Calculations on hexagonal Ge3Ni6Si3Zr (space group P-6m2, no. 187) with PBEsol yield a density of 7.553 g/cm³, a mean distance to the nearest neighbour of 2.396 Å, a lattice constant a of 4.967 Å, a lattice constant c of 7.670 Å and a mean distance from the Ni site to its 10 nearest neighbours of 2.466 Å.
With PBEsol, we obtain for tetragonal CuF8Mn3 (space group P-42m, no. 111) a density of 4.651 g/cm³, a mean distance to the nearest neighbour of 2.060 Å, a lattice constant a of 5.129 Å, a lattice constant c of 5.162 Å and a mean distance from the Cu site to its 4 nearest neighbours of 2.012 Å.
Calculations on tetragonal Al2CoRh (space group P4/mmm, no. 123) with PBE yield a density of 7.114 g/cm³, a mean distance to the nearest neighbour of 2.517 Å, a lattice constant a of 2.939 Å, a lattice constant c of 5.831 Å and a mean distance from the Rh site to its 8 nearest neighbours of 2.583 Å.
With PBEsol, we obtain for orthorhombic C3Si (space group Imm2, no. 44) a density of 3.306 g/cm³, a mean distance to the nearest neighbour of 1.624 Å, a lattice constant a of 2.778 Å, a lattice constant b of 9.424 Å, a lattice constant c of 4.920 Å and a mean distance from the Si site to its 4 nearest neighbours of 1.872 Å.
Calculations on trigonal S4SnZr (space group P-3m1, no. 164) with PBE+D3(BJ) yield a density of 4.232 g/cm³, a mean distance to the nearest neighbour of 2.569 Å, a lattice constant a of 3.649 Å, a lattice constant c of 11.50 Å and a mean distance from the Zr site to its 6 nearest neighbours of 2.561 Å.
Calculations on hexagonal Ga2NP (space group P-6m2, no. 187) with PBE+D3(BJ) yield a density of 3.921 g/cm³, a mean distance to the nearest neighbour of 2.091 Å, a lattice constant a of 3.621 Å, a lattice constant c of 6.878 Å and a mean distance from the Ga site to its 3 nearest neighbours of 2.091 Å.
With PBEsol, we obtain for face-centered cubic W a density of 19.10 g/cm³, a mean distance to the nearest neighbour of 2.828 Å, a lattice constant a of 3.999 Å and a mean distance from the W site to its 12 nearest neighbours of 2.828 Å. Measurements on W (bcc, Im-3m) find a density of 19.3 g/cm³ (wire). Measurements on W (γ (fcc, A1), Fm-3m) find a = 4.13 Å (film, 298 K).
With PBEsol, we obtain for hexagonal Al3C3Lu (space group P6_3/mmc, no. 194) a density of 5.760 g/cm³, a mean distance to the nearest neighbour of 2.081 Å, a lattice constant a of 3.382 Å, a lattice constant c of 16.99 Å and a mean distance from the Lu site to its 6 nearest neighbours of 2.475 Å.
With r²SCAN, we obtain for cubic FeO6SnSr2 (space group Fm-3m, no. 225) (remark: doubtful) a density of 5.967 g/cm³, a mean distance to the nearest neighbour of 2.109 Å, a lattice constant a of 7.917 Å and a mean distance from the Sn site to its 6 nearest neighbours of 2.037 Å.
With PBE, we obtain for tetragonal Li2SrTa2Te7 (space group I4/mmm, no. 139) a density of 6.451 g/cm³, a mean distance to the nearest neighbour of 2.848 Å, a lattice constant a of 5.669 Å, a lattice constant c of 21.73 Å and a mean distance from the Te site to its first shell of neighbours of 2.819 Å.
Calculations on HfZr2S6 (space group Immm) with PBEsol yield a density of 5.205 g/cm³, a mean distance to the nearest neighbour of 2.661 Å, a lattice constant a of 4.377 Å, a lattice constant b of 6.174 Å, a lattice constant c of 13.06 Å and a mean distance from the S site to its 4 nearest neighbours of 2.674 Å.
With PBEsol, we obtain for tetragonal BaO6SnZr2 (space group P4/mmm, no. 123) a density of 6.158 g/cm³, a mean distance to the nearest neighbour of 2.246 Å, a lattice constant a of 4.162 Å, a lattice constant c of 8.318 Å and a mean distance from the Sn site to its 12 nearest neighbours of 2.934 Å.
Calculations on tetragonal Ca2NbO6Sc (space group P4/mmm, no. 123) with PBEsol yield a density of 4.105 g/cm³, a mean distance to the nearest neighbour of 2.096 Å, a lattice constant a of 3.980 Å, a lattice constant c of 8.018 Å and a mean distance from the Ca site to its 12 nearest neighbours of 2.837 Å.
With rev-vdW-DF2, we obtain for hexagonal MoReSe4 (space group P-6m2, no. 187) a density of 8.158 g/cm³, a mean distance to the nearest neighbour of 2.537 Å, a lattice constant a of 3.306 Å, a lattice constant c of 12.86 Å and a mean distance from the Re site to its 6 nearest neighbours of 2.532 Å.
With PBE, we obtain for cubic AgCrF6Rb2 (space group Fm-3m, no. 225) (-2% uniaxial deformation along [110]) a density of 4.416 g/cm³, a mean distance to the nearest neighbour of 2.209 Å, a shortest distance from F to its first shell of neighbours of 1.939 Å, a longest distance from F to its first shell of neighbours of 1.942 Å and a mean transverse strain of 0.735 %.
Calculations on cubic AlLaNbO6Pb (space group F-43m, no. 216) with r²SCAN yield a density of 7.721 g/cm³, a mean distance to the nearest neighbour of 2.088 Å, a lattice constant a of 7.849 Å and a mean distance from the Nb site to its 6 nearest neighbours of 2.024 Å.
Calculations on Sn3CGe2 (space group P3m1) with PBE yield a density of 5.620 g/cm³, a mean distance to the nearest neighbour of 2.452 Å, a lattice constant a of 4.129 Å, a lattice constant c of 10.28 Å and a mean distance from the Sn site to its first shell of neighbours of 2.527 Å.
Calculations on hcp Mo with PBE yield a density of 9.910 g/cm³, a mean distance to the nearest neighbour of 2.756 Å, a lattice constant a of 2.756 Å, a lattice constant c of 4.889 Å and a shortest distance from Mo to another atom of 2.756 Å. Measurements on Mo (bcc, Im-3m) find a density of 10.2 g/cm³ (298 K).
Calculations on trigonal S2Se2VW (space group P3m1, no. 156) with PBE+D3(BJ) yield a density of 6.931 g/cm³, a mean distance to the nearest neighbour of 2.417 Å, a lattice constant a of 3.214 Å, a lattice constant c of 12.24 Å and a mean distance from the V site to its 6 nearest neighbours of 2.410 Å.
With r²SCAN, we obtain for tetragonal Bi2Cd (space group I4_122, no. 98) a density of 8.394 g/cm³, a mean distance to the nearest neighbour of 2.995 Å, a lattice constant a of 8.937 Å, a lattice constant c of 5.255 Å and a mean distance from the Bi site to its 4 nearest neighbours of 3.009 Å.
Calculations on rock-salt SnTe (space group Fm-3m) (-1% biaxial strain in the (001) plane) with PBEsol yield a density of 6.736 g/cm³, a mean distance to the nearest neighbour of 3.109 Å, a shortest distance from Sn to its first shell of neighbours of 3.109 Å, a longest distance from Sn to its first shell of neighbours of 3.142 Å and a strain normal to the (001) plane of 0.017 %. Experimentally, unstrained SnTe (cubic, Fm-3m) has a density of 6.445 g/cm³ (298 K).
Calculations on orthorhombic PtW (space group Pmma, no. 51) with r²SCAN yield a density of 20.55 g/cm³, a mean distance to the nearest neighbour of 2.741 Å, a lattice constant a of 4.491 Å, a lattice constant b of 2.741 Å, a lattice constant c of 4.973 Å and a mean distance from the Pt site to its 12 nearest neighbours of 2.788 Å.
Calculations on trigonal ordered Mg0.5Zn0.5Te (space group P3m1, no. 156) with PBE yield a density of 4.479 g/cm³, a mean distance to the nearest neighbour of 2.724 Å, a lattice constant a of 4.474 Å, a lattice constant c of 14.75 Å and a mean distance from the Te site to its 4 nearest neighbours of 2.749 Å.
Calculations on rhombohedral Pb7S6Se (space group R3m, no. 160) with PBE yield a density of 5.696 g/cm³, a mean distance to the nearest neighbour of 2.793 Å, a lattice constant a of 4.215 Å, a lattice constant c of 97.86 Å and a mean distance from the Pb site to its 4 nearest neighbours of 2.917 Å.